## clean RuAl(110) surface, ordered monolayer of the phosphonic acid C12H11O3P (R-PO(OH)2 → RPO3H* + ½ H2, R = biphenyl-4-yl), Γ = 3.99 molecules nm⁻², 2/cell
BEEF-vdW on rev-vdW-DF2 geometries results
remark: this kind of calculation missed its lab check; r2SCAN+rVV10's magnetism here may be an artefact; such changes were mostly too negative
work function change upon coating: -2.11 eV

## near-interface O vacancy in a-Al2O3/β-Ga2O3(-201), z = 3.1 Å into a-Al2O3 (z = 0 at interface 1), bonding neighbors: 3 Al
HSE06 results
remark: one site in one model; one charge is only metastable; a lower structure may be missing; this method missed its lab check
E(+2/0) − EV, with EV of amorphous Al2O3: 4.05 eV
trap level (+2/0) below EC of a-Al2O3: 1.38 eV

## ScAl [Pm-3m], Cr diffusing by the vacancy mechanism, Sc-site substitutional–vacancy pair, vacancy also on the Sc site
PBEsol on r2SCAN geometries results
remark: not checked against measurements
Eb(solute–vacancy), with Eb > 0 for attraction: 0.10 eV

## non-crystalline HfO2 layer over a non-crystalline InGaZn4O7 underlayer, added N atom (bonded to 2 O at 1.19 to 1.32 Å with an angle of 114°; 5.2 Å into the amorphous InGaZn4O7 from the interface) at N on O's site with added H (charge +6; 4.0 Å into the amorphous InGaZn4O7 from the interface) in a stack
HSE06 results
remark: one small model of the interface; includes a wider rearrangement of the stack; an unsure alignment; atoms move off their sites
IAO partial charge on N in the ground state: 0.31 e

## Re [P63/mmc], Sc diffusing by the vacancy mechanism, Re-site substitutional–vacancy pair, vacancy also on the Re site
RPBE on r2SCAN geometries results
remark: not checked against measurements
migration energy in the (001) plane: 1.57 eV
upper limit on the migration energy for diffusion in all three dimensions: 1.67 eV
highest saddle-point energy for solute jumps, relative to the most stable solute–vacancy pair: 0.10 eV
Eb(solute–vacancy), with Eb > 0 for attraction: 0.51 eV

## an α-In2Se3-type monolayer of Ga2S2Se (S-Ga-S-Ga-Se from the bottom), the polar form is the one with its fourfold metal below, uniform polarization reversal at fixed lattice, starting with the fourfold metal below and sixfold above, s is the path length over all atoms
r2SCAN+rVV10 results
remark: not checked against measurements
ΔV at s = 0.35 Å (vacuum above minus vacuum below): -1.26 V
ΔV at s = 0.67 Å (vacuum above minus vacuum below): -1.09 V
ΔV at s = 0.99 Å (vacuum above minus vacuum below): -0.83 V
ΔV at s = 1.31 Å (vacuum above minus vacuum below): -0.54 V
ΔV at s = 1.72 Å (vacuum above minus vacuum below): -0.15 V
ΔV at s = 2.07 Å (vacuum above minus vacuum below): 0.16 V

## SiH2I2* → SiHI2* + H* on Co/Si-terminated CoSi(100) with 3.4 preadsorbed CH2CHCH2 per nm², 1.17 nm² surface supercell
RPBE//rev-vdW-DF2 results
remark: the layer rearranges into a higher form than its reference, and a lower one may exist; the clean surface's value is doubtful; the top lies below the separated reactants or products
ΔΔE_TS (covered − clean, each vs. gas phase): 1.08 eV

## Ti diffusion along the Σ5 (310)[001] symmetric tilt grain boundary in fcc Ir
PBEsol results
remark: the same calculation in r2SCAN missed its lab check; may depend on the cell's width
activation energy Q for diffusion parallel to [1-30], incl. any defect formation: 2.53 eV
activation energy difference relative to bulk diffusion, along the easiest direction: -2.28 eV
difference between grain-boundary and bulk activation energies plus segregation energy (lowest-barrier direction): -2.50 eV

## 4H-SiC [P63mc], Si_C–O_i complex, at the k site of C, total magnetic moment 1 μ_B for q = +3 and 0 μ_B for q = +2
r2SCAN results
remark: one charge is never the lowest (negative U); one charge would lose its carrier to a band
mass-weighted lattice relaxation ΔQ between the +3 and +2 charge states: 1.38 amu^½ Å
largest atom displacement on changing charge state, +3/+2: 0.19 Å

## bare TiN(100), ordered monolayer of the amine C10H6F17N (R-NH2 → RNH2*, R = 1H,1H,2H,2H-perfluorodecyl), 3.74 molecules per nm², 2 per cell
BEEF-vdW on rev-vdW-DF2 geometries results
remark: not checked against measurements
ΔE_rxn per molecule (vs uncoated surface + gas, negative if favourable): -1.45 eV
bare-surface work function Φ0: 3.14 eV

## free-standing (111) slab of polar orthorhombic (Pca21) HfO2 with 6 cation layers, Ps ∥ c, OH⁻-covered positive face and H⁺-covered negative face (1 each), 2 Al on Hf and 1 V_O per 45 Å² cell, dopants in the surface cation layer under the H⁺
r2SCAN+rVV10 results
remark: not checked against measurements; includes a lasting rearrangement of the host
E_sol(Al) w.r.t. α-Al₂O₃ and monoclinic HfO2: 0.665 eV per Al

## amorphous In-Zn mixed oxide with a molar In-to-Zn ratio of 1:1, O atom (bonded to 1 In and 2 Zn; 2.63 Å from the defect) at interstitial H (charge -1; as a hydroxyl; nearest metals Zn at 2.6 Å, Zn at 2.6 Å, In at 2.7 Å, In at 2.7 Å and Zn at 3.0 Å)
r2SCAN results
remark: not checked against measurements; a learned potential made the glass; it may ionize in a larger cell; metals trap two of the electrons, and in HSE06 such forms are almost never as stable as charge +1; includes a lasting rearrangement of the glass; without the cell's charged background, about 0.2 eV higher per unit of positive charge; with the core hole its sign may differ
initial-state O 1s binding energy relative to the average for oxygen in the defect-free film: -0.51 eV
initial-state O 1s core-level shift (CLS) from the same atom's binding energy in the pristine structure: -0.46 eV

## amorphous In-Ga mixed oxide with a molar In-to-Ga ratio of 2:1, O atom (neighbours Ga at 1.89 Å (which has 4 O), Ga at 1.95 Å (5 O), In at 2.11 Å (6 O)), defect-free, melt-quenched sample 8, broadened by 1 eV, energy scale aligned to the experimental peak of ZnO
r2SCAN with half a core hole results
remark: not checked against measurements; a learned potential made the glass
cross section at the 1st of 2 maxima in the O K-edge NEXAFS spectrum: 1.30 Mb
oxygen K-edge photoabsorption cross section at peak 2 of 2: 0.44 Mb

## hexagonal GaN, Ag_Ga defect, charge 0, spin 1, about Cs symmetry, nucleus: Ga with 4 N at 1.92 to 1.95 Å, 3.85 Å from the atom with the most spin, mean of 2 alike
DD-PBE0 on HSE06 geometries results
⁶⁹Ga quadrupolar coupling constant CQ: -8.10 MHz
net spin within the atom's Voronoi cell: 0.005 electrons

## alpha-Al2O3, C_Al–La_Al complex, charge +2, spin 1/2, about C1 symmetry, nucleus: Al with 5 O at 1.79 to 1.97 Å, 2.69 Å from the atom with the most spin
PBEsol on HSE06 geometries results
remark: the isotropic part lacks core polarization
²⁷Al Fermi contact coupling A_iso: -9.67 MHz
²⁷Al dipolar hyperfine coupling b (A∥ = a_iso + 2b): 0.62 MHz

## CO2(ads) → CO(ads) + O(ads) on Mo(321) with a preadsorbed CO density of 9.0 nm⁻², 1.11 nm² surface supercell
harmonic transition-state theory on optB88-vdW//rev-vdW-DF2 results
remark: the same calculation in rev-vdW-DF2 missed its lab check on clean surfaces' barriers; the surface itself rearranges; the layer rearranges into a lower form than its reference; the layer rearranges into a higher form than its reference, and a lower one may exist; the layer has a lower arrangement that the search missed; the barrier may be far too high, as the path may not begin at the reactant's lowest pose; the search may have missed a lower arrangement of the layer
base-10 logarithm of the per-site reverse rate constant in s⁻¹ at 300 °C and unit coverages: 2.7